gaseous YH(vinyl)2, name: hydridodivinylyttrium / ωB97X-D3(BJ) / Y partial atomic charge (Hirshfeld) 0.76 e / Hirshfeld partial charge on the terminal hydrogen bound to the central yttrium -0.27 e / Hirshfeld charge on each vinyl ligand -0.24 e